Computed values

When trigonal magnesium mercury zinc oxide (Mg4HgZnO6) (P-3m1) is calculated with r²SCAN, the E_form is -2.28 eV atom⁻¹.

We ran PET-OMAD-S (machine-learned potential) on hexagonal InGaBP3 (P63mc) (-1% biaxial strain in the (0001) plane) and found that its lowest optical phonon frequency at Γ (imaginary shown as negative) is 35.69 1/cm.